Calculated properties

| formula | space group | system | method | remark | mean distance to the closest neighbouring atom [Å] | vertical distance between the film's topmost and bottommost nuclei [Å] | shortest interatomic distance [Å] |
|---|---|---|---|---|---|---|---|
| IrIn2BiO8 | Cmmm, #65 | (010) facet, 10.4 Å film | HSE | not the ground state | 2.002 | 9.483 | 1.890 |
| SrNiSi2 | R-3m, #166 | (10-10) facet, 5.6 Å film | r²SCAN | - | 2.467 | 4.612 | 2.183 |